Calculated properties

Mn1 Pt10 W1 (#12) by r2SCAN-L (remark: not the ground state) → spin polarization P close to the Fermi level 3.48 %, largest single-site spin moment (m_max) 4.000 μ_B